compound  symmetry  theory  result
PbSe2  I4/mcm  r²SCAN+rVV10  particle elongation (Gibbs–Wulff construction) 1; flatness of the equilibrium crystal habit 1.2; fractional area of the dominant set of symmetry-equivalent faces on the Wulff polyhedron 63 %; weighted surface energy of the Wulff shape 0.42 J m-2; formation energy of a 5 nm nanoparticle -0.326 eV per atom; sphericity (Wulff construction) 0.93
RbSc13Ti6S32  P2/m  r²SCAN+rVV10  particle elongation (Gibbs–Wulff construction) 1.08; flatness of the equilibrium crystal habit 3.1; fractional area of the dominant set of symmetry-equivalent faces on the Wulff polyhedron 62 %; weighted surface energy of the Wulff shape 0.39 J m-2; formation energy of a 5 nm nanoparticle -1.831 eV per atom; sphericity (Wulff construction) 0.71
Na$_2$Sr$_3$NdCuZn$_4$Si$_5$  R3m, no. 160  r²SCAN+rVV10  particle elongation (Gibbs–Wulff construction) 1; flatness of the equilibrium crystal habit 4.89; fractional area of the dominant set of symmetry-equivalent faces on the Wulff polyhedron 72 %; weighted surface energy of the Wulff shape 0.46 J m-2; formation energy of a 5 nm nanoparticle -0.302 eV per atom; sphericity (Wulff construction) 0.62
galena (PbS)  -  rev-vdW-DF2  particle elongation (Gibbs–Wulff construction) 1; flatness of the equilibrium crystal habit 1; weighted surface energy of the Wulff shape 0.41 J m-2; formation energy of a 5 nm nanoparticle -0.513 eV per atom; sphericity (Wulff construction) 0.92
Li$_2$Ta$_7$C$_6$N$_2$  P-3m1, no. 164  r²SCAN  particle elongation (Gibbs–Wulff construction) 1; flatness of the equilibrium crystal habit 7.84; fractional area of the dominant set of symmetry-equivalent faces on the Wulff polyhedron 80 %; weighted surface energy of the Wulff shape 0.48 J m-2; formation energy of a 5 nm nanoparticle -0.693 eV per atom; sphericity (Wulff construction) 0.49
Zr5TlC4Sb  P-6m2  r²SCAN  particle elongation (Gibbs–Wulff construction) 1; fractional area of the dominant set of symmetry-equivalent faces on the Wulff polyhedron 86 %; weighted surface energy of the Wulff shape 0.51 J m-2
Y$_2$Ru$_3$Si$_3$  P4/nmm, no. 129  r²SCAN  particle elongation (Gibbs–Wulff construction) 1; flatness of the equilibrium crystal habit 2.47; fractional area of the dominant set of symmetry-equivalent faces on the Wulff polyhedron 55 %; weighted surface energy of the Wulff shape 1.41 J m-2; formation energy of a 5 nm nanoparticle -0.704 eV per atom; sphericity (Wulff construction) 0.79
Ca7AgCu6O12Cl4  Amm2  r²SCAN+rVV10  particle elongation (Gibbs–Wulff construction) 1.07; flatness of the equilibrium crystal habit 4.54; fractional area of the dominant set of symmetry-equivalent faces on the Wulff polyhedron 70 %; weighted surface energy of the Wulff shape 0.52 J m-2; formation energy of a 5 nm nanoparticle -1.915 eV per atom; sphericity (Wulff construction) 0.64
La2ScZrN4  Imma  r²SCAN  particle elongation (Gibbs–Wulff construction) 1.02; flatness of the equilibrium crystal habit 1.01; weighted surface energy of the Wulff shape 0.80 J m-2; formation energy of a 5 nm nanoparticle -1.610 eV per atom; sphericity (Wulff construction) 0.81
RbSc7Ta2B16O2  P-6m2  r²SCAN+rVV10  particle elongation (Gibbs–Wulff construction) 1; fractional area of the dominant set of symmetry-equivalent faces on the Wulff polyhedron 82 %
Zr3Se  P42/n  r²SCAN  particle elongation (Gibbs–Wulff construction) 1; flatness of the equilibrium crystal habit 1.02; fractional area of the dominant set of symmetry-equivalent faces on the Wulff polyhedron 25 %; weighted surface energy of the Wulff shape 1.49 J m-2; formation energy of a 5 nm nanoparticle -0.548 eV per atom; sphericity (Wulff construction) 0.96
Ti$_{24}$N$_{31}$  C2/m, no. 12  r²SCAN  particle elongation (Gibbs–Wulff construction) 1.19; flatness of the equilibrium crystal habit 9.75; fractional area of the dominant set of symmetry-equivalent faces on the Wulff polyhedron 84 %; weighted surface energy of the Wulff shape 0.28 J m-2; sphericity (Wulff construction) 0.42
Sc3Zr6Hg4B16  C2/m  r²SCAN  particle elongation (Gibbs–Wulff construction) 1.02; flatness of the equilibrium crystal habit 6.82; fractional area of the dominant set of symmetry-equivalent faces on the Wulff polyhedron 78 %; weighted surface energy of the Wulff shape 0.80 J m-2
V2S3  P21/m  r²SCAN  particle elongation (Gibbs–Wulff construction) 1.03; flatness of the equilibrium crystal habit 2.51; fractional area of the dominant set of symmetry-equivalent faces on the Wulff polyhedron 57 %; weighted surface energy of the Wulff shape 0.47 J m-2; formation energy of a 5 nm nanoparticle -1.137 eV per atom; sphericity (Wulff construction) 0.75
RbFe$_{12}$Co$_{14}$Ga$_4$  P3m1, no. 156  r²SCAN  particle elongation (Gibbs–Wulff construction) 1; fractional area of the dominant set of symmetry-equivalent faces on the Wulff polyhedron 73 %; weighted surface energy of the Wulff shape 0.89 J m-2
MgGa$_2$SiN$_4$  I-42m, no. 121  r²SCAN  particle elongation (Gibbs–Wulff construction) 1; flatness of the equilibrium crystal habit 1.01; fractional area of the dominant set of symmetry-equivalent faces on the Wulff polyhedron 62 %; weighted surface energy of the Wulff shape 2.18 J m-2; formation energy of a 5 nm nanoparticle -0.777 eV per atom; sphericity (Wulff construction) 0.91